Simulation summary

At the DFT (r2SCAN) level, a substitutional Nb impurity at the Zr site (Nb_Zr) (site 1 of 2) in orthorhombic NiZrSi (Imm2) (site fraction 1/8) shows a DOS within ~0.4 eV of EF of 0.534 states/eV per atom.
According to DFT (r2SCAN), LaAuS2 (Pmma) has an enthalpy of formation of -1.54 eV per atom.
At the r2SCAN+SOC level, a neutral Zn vacancy in La2Pd5Zn2 (P4/mmm) (36-atom cell) shows a DOS within ~0.4 eV of EF of 0.416 states/eV per atom.
According to r2SCAN+rVV10, a substitutional Mn impurity at the Fe site (Mn_Fe) in orthorhombic Al6Fe (Cmcm) (site fraction 1/4) has a DOS within ~0.4 eV of EF of 0.293 states/eV per atom.
At the r2SCAN+D3(BJ) level, a sheet of V2SnPt2Se10 (Cm) (2 layers) shows an ionization energy of 5.68 eV.
According to hybrid DFT (HSE06), a substitutional Sc impurity at the Ca site (Sc_Ca) (16-fold site) in monoclinic Ga7Au2Ca3 (C2/m) (site fraction 1/9) has an energy of substitution of -0.14 eV.
At the r2SCAN+SOC level, a neutral vacant Te site (Va_Te) (site 5 of 8) in monoclinic Hg2Cd5MgTe8 (Pm) (32-atom supercell, referenced to the pure elements) (remark: doubtful: it includes the strain energy of another functional's geometry) shows a defect formation enthalpy ΔHf of 0.35 eV.
At the DFT (r2SCAN) level, a substitutional Li impurity at the Pd site (Li_Pd) (site 1 of 5) in tetragonal ZnPd14Nb (P4/mmm) (site fraction 1/28) shows an a-axis length of 5.553 angstrom, a c-axis length of 7.717 angstrom, an average bond length at the dopant site (12 nearest neighbors) of 2.768 angstrom and a volume change per atom of -0.454 %.
According to DFT (r2SCAN), a (110) slab of tetragonal PtCo4 (I4/m) (4.0-Å-thick slab) (remark: doubtful: it includes the strain energy of another functional's geometry) has a surface formation energy of 2.52 J/m^2.
According to N12, a neutral vacant S site (Va_S) (site 2 of 3) in monoclinic BaSbGaS4 (P21/m) (28-atom supercell, referenced to the pure elements) (remark: doubtful: it includes the strain energy of another functional's geometry) has a defect formation enthalpy ΔHf of 1.70 eV.
At the DFT (LDA) level, a (100) slab of tetragonal Ga2WHf2 (P4/mbm) (10.3-Å-thick slab) shows a work function φ of 4.03 eV.
At the r2SCAN+rVV10 level, CsYbI3 (Pnma) (remark: doubtful: it includes the strain energy of another functional's geometry) shows an enthalpy of formation of -2.02 eV per atom.